DFT results

Formula & Symmetry & System & Functional & Remark & Result \\
\hline
amorphous Si2N2O & - & reaction Si-N + HBr → Si-Br + H-N of one molecule with one Si-N bond, at one 1.78 Å bond picked as typical, with the attacked Si bonded to 1 O and 3 N, and the leaving N to 3 Si at angles of 123° and 123° to the bond & rev-vdW-DF2 on r²SCAN+rVV10 geometries & the same calculation in r2SCAN+rVV10 missed its lab check on reaction energies; a learned potential made the glass; the molecule splits at another bond first; the attacked bond doesn't fully break & Δ$_{r}$E relative to the infinitely separated molecule and glass, negative if exoergic 1.81 eV \\
tungsten disilicide & I4/mmm, #139 & 1/2[1$\bar{1}$1](110) slip, glide-plane interlayer distance 2.29 Å, biaxially compressed by 2% parallel to the slip plane & r²SCAN & not checked against measurements & γ$_{us}$ (normal relaxation only) 2706 mJ/m²; normalised shear displacement at the peak of the γ-line, out-of-plane relaxation only 0.27; maximum restoring stress, relaxation along the plane normal only 34.19 GPa \\
beta-silicon nitride & - & vacancy–C complex (V$_{N}$–C$_{N}$), charge -1, spin 1/2, on the N site with 3 Si at a mean 1.73 Å and the N site with 3 Si at a mean 1.74 Å, about Cs symmetry, nucleus: Si with 2 N at 1.77 Å and 1 C at 1.78 Å, 3.0 Å from the atom with the most spin & HSE & the isotropic part lacks core polarization & ²⁹Si principal hyperfine coupling constant (smallest in magnitude) -242 MHz; ²⁹Si A-tensor principal component of second-largest magnitude -242 MHz; silicon-29 hyperfine interaction along the principal axis of strongest coupling -283 MHz \\
titanium trialuminide & I4/mmm, #139 & freestanding 0.23 nm thick membrane with (112) surface orientation, made, D022 structure, 1 atomic layer & PBEsol on rescaled r²SCAN geometries & - & DOS at E$_{F}$ 0.840 states/(eV atom) \\
wurtzite Al$_{0.75}$Sc$_{0.25}$N with 8.33% La on the cation sublattice & - & (0001) film, ε$_{xx}$ = ε$_{yy}$ = +3%, single SQS cell (Al$_{32}$Sc$_{12}$La$_{4}$N$_{48}$), single ferroelectric domain & r²SCAN+rVV10 & - & e33^clamped-ion -0.36 C m⁻²; e33 − e33^(0), with e33^(0) the clamped-ion term 3.48 C m⁻²; unrelaxed-ion elastic constant C33 332 GPa \\
reaction of BCl$_{3}$ with SiHCl$_{3}$ to form BCl$_{2}$SiCl$_{3}$ and HCl in the gas phase & - & - & r²SCAN-D4//ωB97X-D3(BJ) & not checked against measurements & enthalpy barrier at 298 K with respect to the free reactants on the singlet potential energy surface 169.4 kJ/mol \\
the aqueous cleavage of the Si-N bond of Si(NH2)3-NH2 (a cluster model of silicon nitride) by H2SO4 & - & 3 further explicit waters, etchant at 1 mol/L, its parts already together, associative path & PBE0-D3(BJ)/SMD//B3LYP-D4 & this method missed its lab check; ωB97M-V's Si-N barriers are far below those from measured etch rates & Gibbs free energy barrier at 25 °C (largest rise from the reactants or any preceding minimum, including off-path minima) 42.1 kJ/mol; log10 of the Eyring rate constant per bond (s⁻¹) at 25 °C and 1 M preassociated etchant 5.4 \\
gaseous Se(vinyl) & - & name: vinylselenium & PBE0-D3(BJ)//ωB97X-D3(BJ) & not checked against measurements; a ground state's spin is unsure & adiabatic ionisation potential (AIP) for forming the rearranged cation 8.49 eV \\
ZnInGaO4 & R3m & vacancy on O's site, ordered model, (3 Ga + 1 Zn)-coordinated O site, charge +2, no free-carrier scattering, 1e20 defects/cm³, 300 K, relaxation-time approximation & HSE06 (partly with r²SCAN force constants) + T-matrix and Boltzmann transport & the same calculation in r2SCAN missed its lab check on dopants that give free carriers; the defect's scattering is probably a little low; the change in the bonds probably reaches beyond the atoms calculated; the real, disordered material conducts heat much less well; a lower structure may have been missed; this charge state may not be the stable one & phonon frequency at 50% cumulative lattice thermal conductivity 1.5 THz; phonon MFP Λ at κ$_{cum}$/κ$_{L}$ = 50% 220 nm \\
H-transfer step from adsorbed CH$_{3}$CHCH to the Mo(111) surface, CH$_{3}$CHCH* → CH$_{3}$CCH* + H* & - & - & optB88-vdW//rev-vdW-DF2 & the same calculation in rev-vdW-DF2 missed its lab check & energy barrier for the surface reaction from the adsorbed initial state 0.58 eV \\
gaseous Mo(EtCp)(CO) & - & name: carbonyl(ethylcyclopentadienyl)molybdenum & binary-encounter-Bethe (BEB) theory on Hartree-Fock orbitals with an ωB97M-V threshold & not checked against measurements; Hartree-Fock's electronic state may differ from DFT's & peak electron-impact total ionization cross section (TICS) 24.5 Å²; electron energy at the peak of the ionisation cross section 74 eV \\
amorphous-phase Al$_{2}$O$_{3}$ & - & reaction Al-O + H2O → Al-OH + H-O of one molecule with one Al-O bond, for one 1.95 Å Al–O linkage taken as typical, its target Al having 5 bonds to O and its leaving O bridging 3 Al at 98° and 121° to the linkage, with the molecule at the site before reaction & r²SCAN+rVV10 & a learned potential made the glass; other bonds change too & separation between the Al under attack and the departing O 2.36 Å; interatomic distance from the attacked Al center to the O of the reacting molecule 3.60 Å; distance between the attacking molecule's oxygen and the transferring hydrogen 1.01 Å; separation between the departing oxygen and the hydrogen being transferred 2.39 Å \\